Computed values

With r2SCAN, we obtain for Ti3Hg4C2 (space group R-3m) an enthalpy of formation of -0.53 eV per atom.